At the BEEF-vdW level, C12H12Br2Cl2AuN2 (space group P-1) (-1.2% uniaxial strain along [100]) shows a calculated E_g of 0.0 eV.